Computed values

crystal & space group & theory & remark & mixing enthalpy with respect to Cmmm PtCo$_{5}$Al$_{6}$ and Cmmm PtRh$_{5}$Al$_{6}$ [meV per atom] \\
\hline
Al$_{6}$Co$_{3}$PtRh$_{2}$ & #38 & r²SCAN & doubtful: it includes the strain energy of another functional's geometry & 3.565 \\